DFT-r2SCAN run on Co2NiSi2 (P4/mbm) finished: closest Co–Si contact distance = 2.26 Å, closest Ni–Si contact distance = 2.45 Å
r²SCAN+U run on Nb-1212 (Sr2GdCu2NbO8) (I4/mcm) finished: Nb 4d orbital occupancy per atom = 2.5, occupied Nb 4d band center relative to the valence band maximum = -4.52 eV, O 2p orbital occupancy per atom = 5.1, occupied O 2p band center relative to the valence band maximum = -2.82 eV
DFT-r2SCAN run on Ti2Mn4Al3C3 (C2/c) finished: largest magnetic moment from the spin density integrated over an atomic sphere = 2.28 μ_B, splitting between spin-up and spin-down bands averaged over the top 1 eV of filled states = 0.058 eV, mean spin splitting ⟨ΔE_s⟩ of the empty bands (lowest 1 eV) = 0.069 eV, maximal spin polarization P of the charge current = 22 %, total energy of the lowest non-AM ordering minus that of the lowest AM ordering = 7.6 meV per magnetic atom
DFT-r2SCAN run on ordered W0.5Mo0.5Cr (P4/mmm) finished: average Bader volume of W = 16.8 Å^3, average Bader volume of Mo = 15.7 Å^3, average Bader volume of Cr = 11.0 Å^3
r²SCAN+rVV10 run on K2Sc2Sb2O (I4/mmm) finished: mean Bader charge on potassium atoms = 0.74 e, mean Bader charge on scandium atoms = 1.70 e, mean Bader charge on antimony atoms = -1.71 e, mean Bader charge on oxygen atoms = -1.46 e
DFT-r2SCAN run on BaAgAu4Sn2 (R-3m) finished: Sn 5s orbital occupancy per atom = 1.7, DOS-weighted average of E − E_F over occupied Sn 5s states = -7.17 eV, Sn 5p orbital occupancy per atom = 3.0, DOS-weighted average of E − E_F over occupied Sn 5p states = -3.26 eV
DFT-r2SCAN run on Fe2AlSi (P4/mmm) finished: imaginary part of the interband dielectric function at 3 eV = 13, imaginary part of the interband dielectric function at 5 eV = 6.1
DFT-r2SCAN run on Pd6Au2Sn (P4_2/mnm) finished: total DOS at the Fermi energy calculated with SOC = 0.42 per eV per atom
r²SCAN+U run on Mo2O2(PO4)(P2O7) (P-1) finished: CBM effective mass = 6.80 m_0
DFT-r2SCAN run on PrMo6S8 (R-3) finished: mean imaginary part of the interband dielectric function from 800 to 2500 nm = 3.1
r²SCAN + spin-orbit coupling run on Sr2CaO3 (P-3m1) finished: spin-orbit splitting energy Δ_0 of the valence band = 0.054 eV, spin-orbit-induced spin splitting in the valence band = 0.00 meV, valence-band spin-splitting constant = 0.00 eV Å, conduction-band spin splitting Δ_c = 0.00 meV, coefficient α of the linear-in-k spin splitting in the conduction band = 0.00 eV Å
DFT-r2SCAN run on NdNi2Si2 (I4/mmm) finished: average Bader volume of Nd = 18.0 Å^3, average Bader volume of Ni = 14.0 Å^3, average Bader volume of Si = 16.0 Å^3
DFT-HSE06 run on ordered Cs0.8Rb0.2H (R-3m) finished: computed smallest direct band-gap energy E_g,dir = 3.28 eV, bandgap calculated with spin–orbit coupling (SOC) = 3.28 eV
r²SCAN+rVV10 run on Y8CuAs3Te4 (R-3m) finished: EFG V_zz (Cu) = 0.09 ×10²¹ V/m², quadrupole asymmetry parameter for copper = 0.00, abs(C_Q) for Cu = 0.503 MHz, position of the highest-frequency peak in the copper NQR spectrum = 0.252 MHz, EFG V_zz (As) = 0.56 ×10²¹ V/m², quadrupole asymmetry parameter for arsenic = 1
DFT-r2SCAN run on Ca8Pd2Ag (Cm) finished: plasma energy = 2.63 eV, r.m.s. Fermi speed = 3.50 ×10⁵ m/s, interconnect figure of merit ρλ = 27.1 ×10⁻¹⁶ Ω m², ħω_p,min = 2.54 eV, maximum plasma frequency = 2.73 eV, ρλ along the most favorable axis = 25.4 ×10⁻¹⁶ Ω m²
DFT-r2SCAN run on Sr3ErRhO6 (R-3c) finished: CBM effective mass = 5.60 m_0
DFT-r2SCAN run on Hf2Ta5Co6 (R-3m) finished: average Bader volume of Hf = 14.4 Å^3, average Bader volume of Ta = 15.9 Å^3, average Bader volume of Co = 13.7 Å^3
DFT-r2SCAN run on LaNiRhGe2 (I-4m2) finished: La 5d orbital occupancy per atom = 2.2, DOS-weighted average of E − E_F over occupied La 5d states = -2.70 eV, La 4f orbital occupancy per atom = 0.2, DOS-weighted average of E − E_F over occupied La 4f states = -2.04 eV, Ni 3d orbital occupancy per atom = 8.8, DOS-weighted average of E − E_F over occupied Ni 3d states = -2.27 eV
DFT-r2SCAN run on Ba4ScPu3O12 (Im-3m) finished: total DOS at the Fermi energy calculated with SOC = 0.22 per eV per atom
DFT-r2SCAN run on TiWMn2 (Fm-3m) finished: average Bader volume of Ti = 9.0 Å^3, average Bader volume of W = 17.2 Å^3, average Bader volume of Mn = 12.9 Å^3
DFT-r2SCAN run on Nb3Ru4Ga (R-3m) finished: cell volume per atom = 15 A^3/atom
DFT-r2SCAN run on BaSr4Pd (C2/c) finished: elastic stiffness constant C44 = 10.1 GPa, elastic stiffness constant C55 = 10.7 GPa, elastic stiffness constant C66 = 7.1 GPa, elastic stiffness constant C15 = -0.8 GPa, elastic stiffness constant C25 = 1.4 GPa, elastic stiffness constant C35 = -1.5 GPa
r²SCAN+rVV10 run on C6H12N2O8S3Zn (P2_1) finished: electron effective mass along the b axis = 5.0 m_0, effective mass of electrons along the crystallographic a axis = 6.2 m_0
DFT-r2SCAN run on Ti5FeCo6 (Immm) finished: EFG V_zz (Fe) = -0.27 ×10²¹ V/m², quadrupole asymmetry parameter for iron = 0.00